DFT results

[r2SCAN+rVV10] amorphous-phase ZrSiO₄, reaction Si-O + NH3 → Si-NH2 + H-O of one molecule with one Si-O bond, single typical site: bond length 1.64 Å, Si under attack with 4 O neighbors, departing O with 2 Si neighbors and a bond angle of 120° (remark: this method missed its lab check on reaction energies; a learned potential made the glass; other bonds change too; the search is unsure in glasses with a metal): Gibbs energy of reaction Δ_rG (25 °C, all partial pressures 1 bar) = 1.56 eV, Gibbs energy of reaction Δ_rG (400 °C, all partial pressures 1 bar) = 2.23 eV, Gibbs energy of reaction Δ_rG (900 °C, all partial pressures 1 bar) = 3.08 eV
[HSE06 ΔSCF on r2SCAN geometries] amorphous oxide of In and Zn in the atomic ratio 1:2, Zn atom (neighbours O at 1.96, 1.96 and 2.03 Å; H at 1.62 Å; nearest metal In at 2.80 Å; 1.62 Å from the defect) at an O vacancy holding one H (charge -1; as H on metal; the missing O was bonded to 2 In and 2 Zn; nearest metals In at 1.9 Å, Zn at 2.1 Å, Zn at 2.1 Å, In at 2.2 Å and Zn at 3.5 Å) (remark: not checked against measurements; a learned potential made the glass; it may ionize in a larger cell; metals trap two of the electrons, and in HSE06 such forms are almost never as stable as charge +1; without the cell's charged background, about 0.2 eV higher per unit of positive charge): core-electron binding energy shift ΔCEBE of Zn 2p from the Zn mean in the defect-free film = -0.02 eV
[ωB97X-D3(BJ)] gaseous Se(NH2)(NHtBu)⁻, doublet, anion of: amido(tert-butylamido)selenium (remark: the ion is at best metastable): Se Hirshfeld charge = -0.23 e, net charge on the amido ligand from Hirshfeld population analysis = -0.33 e, summed Hirshfeld atomic charges of the tert-butylamido ligand = -0.43 e, Hirshfeld spin population on the Se atom = 0.44, Hirshfeld spin population of the amido group = 0.28, NHtBu Hirshfeld spin population = 0.28
[r2SCAN+rVV10] SiMe3Cl adsorbed on GaN(0001), with H on three in four of the top Ga atoms, not dissociated, surface concentration 0.95E14 cm-2 (remark: the slab has an unscreened polarization field; at best metastable, as a reacted form is lower in r2SCAN+rVV10; a bond of the surface opens): Q_Bader(adsorbate), net = 0.08 e, E_vac(after adsorption) − E_vac(before adsorption) = -1.47 eV
[HSE06] N vacancy with added H and F near the interface of Si3N4 on the polar faces of GaN, 1.4 Å deep in GaN, interface 1, Ga-face (0001) GaN/Si₃N₄ (remark: one site in one model): spin-only total magnetic moment of the supercell, charge state +1 = 0.00 μB
[r2SCAN with HSE06 band edges] Al₇BN₈ [Cm], Pb_B defect, atomically ordered alloy (remark: spin-orbit coupling matters here, and is left out; a charge may not be stable; the host's gap may be too narrow; this method missed its lab check): (+1/0) CTL above the VBM = 2.78 eV, (+1/0) CTL below the CBM = 2.30 eV, (0/-1) CTL above the VBM = 2.95 eV, (0/-1) CTL below the CBM = 2.14 eV
[PBEsol ΔSCF on r2SCAN+rVV10 geometries] pristine MgO (100) facet, surface Mg atom (bonded to 5 O, and to F of the adsorbate; 0.1 Å above the adsorbate-free surface's top heavy atom; one of 2 alike) beside intact adsorbed ClF3, surface coverage 0.71 nm⁻² (remark: its lab check passed, but had no case like this; at best metastable, as a reacted form is lower): ΔBE(Mg 2p3/2) vs. the substrate peak = 0.68 eV
[r2SCAN+rVV10//rev-vdW-DF2] Mo(N(CH3)2)4 adsorbed on Mo(321) precovered with 3.0 N(CH3)2 per nm², surface cell area 1.67 nm² (remark: a rough estimate, and no saddle): ΔE_pen of the molecule through the layer, relative to the free gas-phase molecule = 0.76 eV
[HSE06-D3(BJ)] α-cristobalite SiO2(101) with 4.9 single silanols per nm², band of the bend of HfH bonded to two Cl and two O (mixed with the motion of the slab's own bonds; Si-O stretch of OH bonded to Hf and Si; one mode per cell) at the reacting site after the step O-HfCl3* + H2 → O-HfHCl2* + HCl (earlier: HfCl4 binds at O-H and loses Cl as HCl), 1.6 nm² cell (remark: such values missed their lab check in r2SCAN+rVV10; the product may have lower forms; less sure, as it couples to atoms that were held): vibrational frequency in the harmonic approximation = 757 cm-1
[HISS] interstitial H in amorphous In-Al-Zn oxide (In:Al:Zn = 3:1:2), 154-atom sample no. 2 (remark: a learned potential made the glass; the activation energy is too high, to judge by measurements on In-Ga-Zn oxides): long-range migration barrier from the lowest-energy site, charge state +1 = 1.57 eV
[HSE06 (partly with r2SCAN force constants) + T-matrix and Boltzmann transport] bixbyite In₂O₃, Naᵢ defect, q = +1, defect density 1×10²⁰ cm⁻³, RTA at 300 K, without phonon-carrier scattering (remark: the same calculation in r2SCAN missed its lab check on dopants that give free carriers; the defect's scattering is probably a little low): vibrational frequency below which modes carry 50% of the phonon heat flux = 1.4 THz, phonon mean free path at 50% cumulative thermal conductivity = 120 nm
[PBEsol] Cu on Sc sites at the coincidence-matched interface of N-terminated wurtzite AlN(0001̄) with Al₃Sc(111), 1 solute per 1.16 nm², 4:13 surface unit cell match, twist angle 13.9°, AlN strain 3.2% and 3.2% (remark: the same calculation in r2SCAN missed its lab check; an idealized interface, with no sites tried inside the AlN; the conductor would break within itself first; the fracture surfaces are metastable): Rice-Wang strengthening energy per solute atom (positive = strengthening, negative = embrittling), solute remaining on the Al₃Sc surface = 0.08 eV
[PBEsol on HSE06 geometries] baddeleyite-type HfO₂, Si_Hf-Sn_Hf associate, charge +1, spin 1/2, about C1 symmetry, nucleus: Si with 4 O at 1.64 to 1.67 Å, part of the defect, 2.84 Å from the atom with the most spin (remark: the isotropic part lacks core polarization): isotropic HFCC of ²⁹Si = 15.1 MHz, A_dip(²⁹Si) (A∥ = A_iso + 2A_dip) = -0.55 MHz
[harmonic transition-state theory on rev-vdW-DF2] the reaction MoI4* + SiCl3* → MoI3* + SiCl3I* on Mo/Si-terminated tetragonal MoSi2(110) (remark: this method missed its lab check on barriers): log10 of the forward rate constant in site⁻¹ s⁻¹ at 200 °C and unit coverages = 3.7, log10 of the forward rate constant in site⁻¹ s⁻¹ at 300 °C and unit coverages = 5.3, log10 of the forward rate constant in site⁻¹ s⁻¹ at 400 °C and unit coverages = 6.4, log10 of the reverse rate coefficient in s⁻¹ per surface site at 300 °C, for unit coverages of the reacting species = 11.5
[HSE06] alpha-Al₂O₃, N_O-Zn_Al associate, charge -1, spin 1/2, about C1 symmetry, nucleus: Zn with 5 O at 1.94 to 2.19 Å and 1 N at 2.20 Å, part of the defect, 2.2 Å from the atom with the most spin (remark: the isotropic part lacks core polarization): a_iso(⁶⁷Zn) = 2.08 MHz, axial component (A∥ − A_iso)/2 of the ⁶⁷Zn hyperfine tensor = 5.52 MHz
[HSE06 on r2SCAN geometries] amorphous oxide of Ga and Zn in the atomic ratio 5:1, O atom (bonded to 3 Ga; 2.38 Å from the defect) at interstitial H (charge -1; as H on metal; nearest metals Ga at 1.6 Å, Ga at 1.7 Å, Ga at 2.8 Å, Ga at 3.0 Å and Ga at 3.1 Å) (remark: such values missed their lab check; a learned potential made the glass; usually not the lowest form at this charge): oxygen-17 quadrupolar coupling C_Q = 5.18 MHz